| Crystal | Symmetry | Functional | Result | expt. |
|---|---|---|---|---|
| Li7CuGa2 | Imma | DFT-PBE | mass density 2.65 g/cm^3; ΔE vs. competing phases 40 meV per atom; cohesive energy per atom 2.16 eV/atom; DOS(EF) 0.30 per eV per atom | - |
| Y(BH4)Br2 | I222 | r2SCAN+rVV10 | enthalpy of formation -0.91 eV/atom | - |
| K2 Mo1 Nb2 O9 | Pm | DFT-r2SCAN | magnetization M 0.00 μB/atom | - |
| β-zirconium nitride bromide | - | r2SCAN+rVV10 | mass density 5.47 g/cm^3; ΔE vs. competing phases -189 meV per atom; cohesive energy per atom 6.03 eV/atom | - |
| Ca2 Sb1 | I4/mmm | r2SCAN+rVV10 | mass density 3.58 g/cm^3; ΔE vs. competing phases -3 meV per atom; cohesive energy per atom 3.47 eV/atom | Ca2 Sb1 (I4mm): density 3.65 g/cm³ (single crystal) |
| Be1 Li1 P1 S4 | I-4 | r2SCAN+rVV10 | atomic volume 18.8 Å3/atom | - |
| Hg1 K1 Lu1 Te3 | R3m | DFT-r2SCAN | mass density 6.29 g/cm^3; ΔE vs. competing phases 34 meV per atom; cohesive energy per atom 3.16 eV/atom | - |
| In2 Na2 S5 Zn1 | C2/m | DFT-HSE06 | theoretical energy gap 1.57 eV | - |
| Co5 Fe4 Ge3 | Imm2 | DFT-r2SCAN | mass density 8.86 g/cm^3; ΔE vs. competing phases 4 meV per atom; cohesive energy per atom 4.67 eV/atom; DOS(EF) 0.18 per eV per atom | - |
| Ag1 Rb1 | Fm-3m | r2SCAN+rVV10 | enthalpy of formation 0.29 eV/atom | - |
| cubic GaMo4S8 | - | DFT-PBE | mass density 4.99 g/cm^3; ΔE vs. competing phases 43 meV per atom; cohesive energy per atom 4.81 eV/atom; DOS(EF) 0.78 per eV per atom | - |
| Cu1 Ge1 Li2 O4 | I-42m | DFT-r2SCAN | atomic volume 10.6 Å3/atom | - |